{"compound": "Zn-doped wurtzite BeO with Zn on 25% of cation sites", "system": "zero pressure, one Be₃₆Zn₁₂O₄₈ SQS", "method": "LDA", "remark": "not checked against measurements", "static dielectric constant perpendicular to c at fixed strain": 7.61, "static dielectric constant along c at fixed strain": 8.41, "high-frequency relative permittivity ε∞ perpendicular to c": 3.43, "high-frequency dielectric constant parallel to the c axis": 3.51}
{"compound": "wurtzite GaN with Sr on 25% of the cation sites and Si on 25% of the cation sites", "system": "stress-free, one quasi-random Ga24Sr12Si12N48 cell", "method": "r²SCAN", "remark": "not checked against measurements", "static dielectric constant perpendicular to c at fixed strain": 13.69, "static dielectric constant along c at fixed strain": 18.89}
{"compound": "wurtzite Zn₀.₆₇Mg₀.₃₃O doped with Ga (4.17% of cation sites), charge-compensated by cation vacancies (2.08% of cation sites)", "system": "zero pressure, one Zn₂₉Mg₁₆Ga₂O₄₈ SQS", "method": "r2SCAN+rVV10", "remark": "not checked against measurements", "static dielectric constant perpendicular to c at fixed strain": 7.32, "static dielectric constant along c at fixed strain": 8.68}
{"compound": "wurtzite ZnO doped with Y (4.17% of cation sites), charge-compensated by cation vacancies (2.08% of cation sites)", "system": "zero pressure, one Zn₄₅Y₂O₄₈ SQS", "method": "r²SCAN", "remark": "not checked against measurements", "static dielectric constant perpendicular to c at fixed strain": 9.38, "static dielectric constant along c at fixed strain": 10.29}
{"compound": "Nd-doped wurtzite GaN with Nd on 33.3% of cation sites", "system": "zero pressure, one Ga₃₂Nd₁₆N₄₈ SQS", "method": "GGA-PBEsol", "remark": "not checked against measurements", "static dielectric constant perpendicular to c at fixed strain": 14.16, "static dielectric constant along c at fixed strain": 17.46}
{"compound": "Al₀.₆₇Sc₀.₃₃N (wurtzite), Mg content 2.08% and Si content 2.08% of cation sites", "system": "zero pressure, one Al₃₀Sc₁₆SiMgN₄₈ SQS", "method": "r2SCAN+rVV10", "static dielectric constant perpendicular to c at fixed strain": 9.42, "static dielectric constant along c at fixed strain": 12.93}
{"compound": "Cd-doped wurtzite ZnO with Cd on 8.33% of cation sites", "system": "(0001)-oriented film at 0% biaxial strain, single Zn₄₄Cd₄O₄₈ special quasirandom structure", "method": "r²SCAN", "remark": "not checked against measurements", "static dielectric constant perpendicular to c at fixed strain": 9.11, "static dielectric constant along c at fixed strain": 9.99}